DFT results

| Formula | Case | Theory | Remark | Result |
|---|---|---|---|---|
| wurtzite AlN | Mg_Al-Zn_Al complex, charge +1, spin 3/2, about C1 symmetry, nucleus: Al with 4 N at 1.87 to 1.91 Å, 1.91 Å from the atom with the most spin, mean of 2 alike | PBEsol on HSE06 geometries | the ground state is unsure; the isotropic part lacks core polarization | ²⁷Al Fermi contact coupling A_iso -4.99 MHz; b(²⁷Al) = (A∥ − A_iso)/2 0.23 MHz |
| bond cleavage in adsorbed MoF₆ yielding MoF₅* + F* on the Mo/Si termination of tetragonal MoSi₂(110) | - | r2SCAN+rVV10//rev-vdW-DF2 | the same calculation in rev-vdW-DF2 missed its lab check; DFT didn't follow the whole path | activation energy from the adsorbed reactant 0.31 eV; transition-state energy relative to the gas-phase reactant -2.24 eV |
| cyclo[CH2CH2CH2CH2CH2CH2CHCH] adsorbed on Al/Cu-terminated η2-CuAl(001) (axes b < c < a) | - | rev-vdW-DF2 | - | change in zero-point energy upon adsorption -0.04 eV; net atoms-in-molecules (AIM) charge of the adsorbate -1.31 e; ΔWF on adsorption, 1.23 nm² per adsorbate -0.04 eV; highest-frequency harmonic mode of the adsorbate 2961 cm⁻¹ |
| layered hexagonal (held flat) AlN with Ca on 16.7% of the cation sites and Zr on 16.7% of the cation sites | clamped to the wurtzite phase's (0001) plane at -1% biaxial strain, one quasi-random Al32Ca8Zr8N48 cell | DFT (r2SCAN) | the same calculation in HSE06 missed its lab check | calculated band gap (counting any defect levels) 1.63 eV |
| antipolar orthorhombic (Pbca) Hf0.75Zr0.25O2 with Si on 3.12% of the cation sites | stress-free, one quasi-random Hf23Zr8SiO64 cell | r2SCAN+rVV10 | - | V/N_cation 32.88 Å³ |
| zircon-type HfSiO₄ | Al_Si-V_O complex, charge 0, spin 1/2, about Cs symmetry, nucleus: O with 1 Al at 1.72 Å and 2 Hf at 2.11 to 2.13 Å, 1.72 Å from the atom with the most spin | DD-PBE0 on HSE06 geometries | the sign means little, as η is near 1 | CQ(¹⁷O) -2.51 MHz |
| initially clean TiN(100) with 8.4 O atoms added per nm² | recoil ejection of TiO from the surface, outward-normal kick to the whole TiO group incl. shared ligands, 5 Ti-N and 1 O-Ti bonds to the surface, Ti 1.80 Å below the highest atom, 0.71 nm² cell, 0 K | RPBE on r2SCAN geometries | not checked against measurements | neutral TiO removal energy at frozen geometry 8.56 eV |
| the aqueous cleavage of the Si-C bond of SiF3-CH2SiH3 (a cluster model of SiC or SiCO) by H3PO4 | 3 further explicit waters, etchant at 1 mol/L, an alternative to the lowest path found, associative path | PBE0-D3(BJ)/SMD//B3LYP-D4 | this method missed its lab check | ΔG‡(25 °C, largest rise from reactants or any earlier minimum) 147.9 kJ mol⁻¹ |
| MeCp adsorbed on Al-terminated D023-ZrAl3(110) | - | RPBE//rev-vdW-DF2 | the same calculation in rev-vdW-DF2 missed its lab check | ΔEf [CH₄(g)/H₂(g) reference] 6.81 eV |
| hydroxylated monoclinic HfO2(-111), with 2.3 terminal OH and 2.3 bridging OH per nm² | band of the C-C stretch of CH2 bonded to C and Si (mixed with the rock of CH3 bonded to C; wag of CH2 bonded to C and Si; the higher in wavenumber of 2 such; one mode per cell) at the reacting site after the step O-H* + Si(nPr)Cl3 → O-Si(nPr)Cl2* + HCl, 1.3 nm² cell | DFT (PBEsol) | the product may have lower forms | average bond length for the stretching mode 1.525 Å |
| single Ag atom adsorbed on the pristine β-Si₃N₄(0001) surface | - | r2SCAN+rVV10 | this method missed its lab check on metal adatoms; it lies within the top layers, so is no ordinary adatom; the surface is metastable, as it has a lower form | adatom adsorption energy E_ads (gas-phase atom as zero, negative if bound) -2.507 eV |
| F at the Σ9 (114)[1-10] symmetric tilt grain boundary in fcc Ir | substituting for Ir, 3.19 solute atoms per nm² | PBEsol + Landauer transport | the same calculation in r2SCAN missed its lab check on pure metals' clean boundaries; a lower structure may exist; may not be converged | increase in resistance-area product over the clean boundary 0.176 fΩ m²; resistance-area product 0.719 fΩ m²; 1 − T̄ (T̄ = mean electron transmission probability) 59.7 %; area-normalised Landauer conductance, G/A 0.8309 ×10¹⁵ S/m² |